First-principles data

non-polar orthorhombic (Pbcn) Hf0.75Zr0.25O2 with Ba on 3.12% of the cation sites and compensating vacancies on 1.56% of the O sites, stress-free, one quasi-random Hf23Zr8BaO63 cell / r²SCAN+rVV10 (remark: not checked against measurements) / smallest pseudocubic lattice constant: 4.967 Å / pseudocubic lattice parameter bpc, with apc ≤ bpc ≤ cpc: 5.203 Å / max(apc, bpc, cpc): 5.653 Å
Nb(CH3)3Cl2 + HI → Nb(CH3)2Cl2I + CH4 protolysis transition state in the gas phase, singlet PES / ωB97X-D3(BJ) / absolute frequency of the imaginary mode: 386 cm^-1 / d(Nb–H) of the additional bond between the reactants: 2.16 Å / order of the additional niobium-hydrogen bond between the two reacting species from Mayer analysis: 0.13 / net Hirshfeld charge on the first reactant moiety: 0.05 e
tungsten semicarbide (W2C) (P-31m, #162), vanadium-on-W substitution, chemical potentials bounded by the elemental phases or spontaneous vacancy formation, competing compounds not considered / optB86b-vdW on r²SCAN geometries (remark: not checked against measurements) / dissolution energy of V from bulk V (W-rich): -1.04 eV / dissolution energy of V from bulk V (C-rich): -1.12 eV
hexagonal La2O3 (P-3m1), Ge on La's site next to a vacancy of La, charge -1, spin 1/2, about C1 symmetry, nucleus: O with 1 Ge at 1.76 Å and 3 La at 2.56 to 2.95 Å, 2.66 Å from the atom with the most spin / r²SCAN on HSE06 geometries (remark: this charge is never the stable one; in a test radical the isotropic part was over 25% off the all-electron value) / ¹⁷O hyperfine coupling (Axx + Ayy + Azz)/3: -22.5 MHz / anisotropic ¹⁷O hyperfine coupling constant b (A∥ = a + 2b): -17.5 MHz
bare Al(111), O atom (in C4H10AlO; bonded to C and Al, and to Al of the surface) of the adsorbed product of the step AlMe2(OiPr) → AlMe(OiPr)* + Me*, coverage 0.91 per nm² / r²SCAN ΔSCF on r²SCAN+rVV10 geometries (remark: not checked against measurements; the product may have lower forms) / core-level O 1s binding-energy shift (relative to O bonded to C and Al in gaseous AlMe2(OiPr), after adding the adsorbate-free surface's work function): -0.50 eV / initial-state part of the O 1s shift (relative to O bonded to C and Al in gaseous AlMe2(OiPr), after adding the adsorbate-free surface's work function): 1.95 eV / final-state (screening) part of the O 1s shift (relative to O bonded to C and Al in gaseous AlMe2(OiPr), after adding the adsorbate-free surface's work function): -2.45 eV
saturated AlN(10-10) with one Al–NH2 bond per topmost Al and one N–H bond per topmost N, band of the N-C stretch of CH3 bonded to N (mixed with the N-C stretch of CH2 bonded to C and N; C-C stretch of CH3 bonded to C; the highest in wavenumber of 3 such; one mode per cell) at the reacting site after the step N-H* + Hf(NEtMe)4 → N-Hf(NEtMe)3* + HNEtMe, cell covering 0.9 square nanometres / r²SCAN+rVV10 (remark: noisy force constants; the product may have lower forms) / ν̃_harm: 1139 cm^-1
Al3Ni2 (P-3m1, #164), vacancy-assisted Zr migration, substituting for Ni, as a complex with a vacant Ni site / optB86b-vdW on r²SCAN geometries (remark: not checked against measurements; a lower resting form in this method isn't counted; an upper bound; activation energies built on it missed their lab check) / barrier to migration parallel to the (001) plane: 2.17 eV / upper limit on the migration energy for diffusion in all three dimensions: 2.30 eV / maximum saddle-point energy of the dopant-moving jumps, with the lowest dopant–vacancy pair as zero: 1.34 eV
AlH3(N(CH3)3)* dissociation to AlH3* and N(CH3)3* on a ruthenium (0001) surface precovered with 11.8 F nm⁻², 1.02 nm² of surface per periodic cell / RPBE//rev-vdW-DF2 (remark: an adsorbed state may be short-lived; it may split as it lands; only an estimate, as no saddle converged) / intrinsic activation energy of the surface step, from the adsorbed reactant: 2.03 eV
α-germanium, Cr(i) center, at the measured lattice, charge +1, spin 5/2, about Td symmetry, nucleus: Ge with 4 Ge at 2.43 to 2.51 Å and 1 Cr at 2.58 Å, 2.58 Å from the atom with the most spin, mean of 4 alike / HSE06 (remark: the isotropic part lacks core polarization) / isotropic hyperfine coupling A_iso of the ⁷³Ge nucleus: 3.16 MHz / anisotropic ⁷³Ge hyperfine coupling constant b (A∥ = a + 2b): 0.32 MHz
an O vacancy with added 2 F near the interface of orthorhombic Hf0.5Zr0.5O2(100) on amorphous SiO2, 1.9 Å into the amorphous SiO2 from interface 1 / HSE06 (remark: one site in one model; not checked against measurements) / defect passivation reaction energy, F2 molecule chemical-potential reference, exothermic negative, EF at midgap of orthorhombic Hf0.5Zr0.5O2: -7.40 eV / passivation reaction energy (negative if exothermic) from 2 HF, releasing H2 (Fermi level at mid-gap of orthorhombic Hf0.5Zr0.5O2): -1.59 eV
amorphous phase of In-Ga-Zn-O with 3:2:1 cation stoichiometry, In atom (bonded to 6 O; 3.74 Å from the defect) at an O vacancy with one H 6.8 Å away (charge +1; as H on metal; the missing O was bonded to 2 In, 1 Ga and 1 Zn; the metals nearest to the vacant site are Zn at 1.9 Å, In at 1.9 Å, Ga at 2.3 Å, In at 2.5 Å and In at 3.4 Å) / HSE06 on r²SCAN geometries (remark: such values missed their lab check, which had only other elements; a learned potential made the glass; includes a lasting rearrangement of the glass) / ¹¹⁵In NQCC (C_Q): 219 MHz
CH3CH2OH(ads) → CH3CHOH(ads) + H(ads) on Me-amd-precovered (2.5 nm⁻²) Ir(111), 1.61 nm² cell, Me-amd: N,N'-dimethylacetamidinate / optB88-vdW//rev-vdW-DF2 (remark: not checked against measurements) / reaction energy at infinite separation of the adsorbed species: 0.07 eV
a free-standing (111) film of 6 cation layers cut from monoclinic (P21/c) ZrO2, bare, doped with 1 Al for Zr and 1 interstitial H per 49 Å² cell, dopants in the middle layers / r²SCAN+rVV10 (remark: not checked against measurements) / average ECN of Al: 5.8 / mean aluminum bond length ⟨d⟩: 1.946 Å / mean QTAIM charge of Al: 2.52 e / shortest aluminum–hydrogen distance: 2.26 Å / average change in bond vectors far from the dopants: 0.04 Å
α-cristobalite SiO2(101) surface with 4.9 single silanol groups per nm², O atom (in GeH3O3; bonded to H and O; accepting an H bond from O, donating an H bond to O) of the adsorbed product of the step O-GeH3* + O3 → O-GeH2(OOOH)* (earlier: Ge2H6 binds at O-H and loses GeH3 as GeH4; GeH3 = germyl), areal coverage of 0.61 per square nanometer / r²SCAN on r²SCAN+rVV10 geometries (remark: the product may have lower forms) / ground-state QTAIM charge of O: -0.61 e / final-state Bader charge of O, including the core-hole charge: -0.43 e / increase in the adsorbate's Bader electron population with the core hole (an overestimate of the charge transfer): 0.12
gaseous InH3(PH3), name: trihydrido(phosphine)indium / binary-encounter-Bethe (BEB) theory on G0W0 levels//ωB97X-D3(BJ) (remark: not checked against measurements) / electron kinetic energy at the ionisation cross-section peak (E_peak): 65 eV
a-Ga-Zn-O (cation ratio Ga:Zn = 2:1), O atom (of those within 4 Å) whose 1s level changes most at an O vacancy holding one H (charge +1) / LAK ΔSCF on r²SCAN geometries (remark: not checked against measurements; a learned potential made the glass; without the cell's charged background, about 0.2 eV higher per unit of positive charge; some sites include a lasting rearrangement of the glass) / O 1s XPS binding energy shift from the oxygen average of the defect-free film, mean of the 4 sites coordinated to 1 Ga and 2 Zn: -0.23 eV
Al(N(CH3)2)3I adsorbed on Al/Cu-terminated η2-CuAl(001) (axes b < c < a) / RPBE//rev-vdW-DF2 (remark: the same calculation in rev-vdW-DF2 missed its lab check) / formation energy relative to Al(s), CH4(g), NH3(g), HI(g) and H2(g): 4.02 eV
amorphous phase of In-Ga-Zn-O with 4:1:1 cation stoichiometry, O atom (bonded to 2 In and 1 Ga; 3.48 Å from the defect) at interstitial H (charge +1; as a hydroxyl; nearest metals Ga at 2.3 Å, Ga at 2.6 Å, In at 2.7 Å, Zn at 3.2 Å and In at 3.2 Å) / r2SCAN (remark: such values missed their lab check; a learned potential made the glass) / ¹⁷O C_Q: 5.79 MHz / EFG asymmetry parameter η: 0.34
clean Si(001)-2×1 whose outermost layer is P, neutral Sb atom on Si's site, calculated in a cell of 2.36 square nanometers / RPBE//r²SCAN+rVV10 (remark: r2SCAN+rVV10 missed its lab check; a carrier lies partly on the slab's underside; a state is metallic, and so sensitive to the k-mesh) / E_seg (9th → 2nd atomic layer), negative when favorable: -0.55 eV / E_seg from layer 9 to layer 3 between dimer rows, negative if favourable: -0.24 eV / E_seg(9→4, between dimer rows), negative if favourable: -0.12 eV / segregation energy from the ninth atomic layer to the fourth atomic layer (under a dimer row), negative if favorable: 0.22 eV / E(layer 6) − E(layer 9), negative if favorable: 0.05 eV
near-interfacial O_i defect in an a-La2O3/a-SiO2 stack, 2.0 Å into the amorphous SiO2 from interface 1, bonded to 1 La + 1 O + 1 Si at charge 0, bonded to 2 Si at charge -2 / HSE06 (remark: one site in one model; the defect moves or rebonds away from this site; its depth differs with its charge; this method missed its lab check) / one third of the trace of the 17O hyperfine tensor A, atom with the most spin, charge state -1: -53.8 MHz
HZO (HfZrO4) (Pc, #7), O(i)–W(Hf) center, polar orthorhombic phase, Hf and Zr in alternate (001) planes, charge +1, spin 1/2, about C1 symmetry, nucleus: O with 2 Zr at 2.02 to 2.16 Å and 1 Hf at 2.09 Å, 2.48 Å from the atom with the most spin / HSE06 (remark: this charge is never the stable one) / net p-electron spin within the atom's projector augmented-wave sphere: 0.020 electrons
2H-MoS2 (P63/mmc) with Br on 1.56% of the S sites (5.8×10²⁰ cm⁻³), bulk layered crystal, periodic array of neutral dopants, at the undoped r2SCAN+rVV10 lattice, site symmetry m, no spin-orbit coupling / LAK on r²SCAN+rVV10 geometries (remark: not checked against measurements; another form is close in energy, and other methods may prefer it) / magnetic moment per impurity atom: 1 Bohr magnetons / Br local moment: 0.07 Bohr magnetons / magnetic moment μNN on the neighbors of Br: 0.95 Bohr magnetons
reaction Al(N(CH3)2)* → Al* + N(CH3)2* on Al/Rh-terminated RhAl(110) precovered with 4.0 Cl per nm², 1.01 nm² of surface per periodic cell / harmonic transition-state theory on r²SCAN+rVV10//rev-vdW-DF2 (remark: the same calculation in rev-vdW-DF2 missed its lab check on clean surfaces' barriers; the layer rearranges into a higher form than its reference, and a lower one may exist; an adsorbed state may be short-lived; the barrier may be too high, as the path starts above the reactants' lowest state) / log10 of the backward rate constant in site⁻¹ s⁻¹ at 300 °C and unit coverages: 10.3
the aqueous cleavage of the In-P bond of In(OH)2(H2O)-PH2 (a cluster model of InP) by acid hydrolysis with H3O⁺, 4 further explicit waters, etchant at 1 mol/L, hydrolysis / ωB97M-V/SMD//B3LYP-D4 (remark: this method missed its lab check; the change with temperature is unreliable; the metal has fewer neighbors than in many solids, so may react far more easily than its film; the metal may hold too few waters; ωB97M-V's barriers on metals are below measured ones) / ΔG‡ at 80 °C (maximum rise in G from the reactants or any prior minimum): 96.8 kJ/mol / decadic logarithm of the Eyring–Polanyi rate per bond in s⁻¹ at 80 °C with etchant at 1 mol dm⁻³: -1.4 / ΔG‡ at 160 °C (maximum rise in G from the reactants or any prior minimum): 98.0 kJ/mol / decadic logarithm of the Eyring–Polanyi rate per bond in s⁻¹ at 160 °C with etchant at 1 mol dm⁻³: 1.1